Computed values

crystal; symmetry; method; result
PtZnGa intermetallic; P4_2/mmc; r2SCAN; "shear modulus 14 GPa; Young's modulus 40 GPa"
TaSiSb; P4/nmm; r2SCAN; net moment 0.00 μB/atom